SevenNet-l3i5 (machine-learned potential) predicts that hexagonal VSi₂ (+1.5% [112̄0]/[11̄00] shear strain) has a strain energy per atom of 0.687 meV atom⁻¹ and a tangential stress of 1.149 GPa.

r²SCAN predicts that CsK2Sb (space group Fm-3m) (-3% biaxial strain in the (001) plane, other dimensions held) has a strain energy per atom of 8.729 meV atom⁻¹ and an average of the two in-plane principal stresses (tension taken as positive) of -1.191 GPa.